Calculated properties

BeRh2O4 (Pnma), (101) surface | r2SCAN | IP: 4.92 eV